| compound | system | functional | remark | stable charge state q for EF anywhere in the Si0.75Ge0.25 band gap [e] |
|---|---|---|---|---|
| an O dangling bond (backed by one Si) with added H near the interface of SiO2 on Si0.75Ge0.25(110) strained to Si | 5.8 Å into the amorphous SiO2 from interface 1 | HISS | one site in one model; shallow levels aren't counted; a lower structure may be missing | 0.00 |
| Si dangling bond (back-bonded to one Ge, one O and one Si) with added F near the interface between HfO2/SiO2 and Si0.75Ge0.25(001) strained to the Si lattice | d = 0.6 Å into Si0.75Ge0.25, measured from interface 1 (SiO2 on the upper (001) face of Si0.75Ge0.25) | HSE06 hybrid DFT | one site in one model; shallow levels aren't counted; a lower structure may be missing | 0.00 |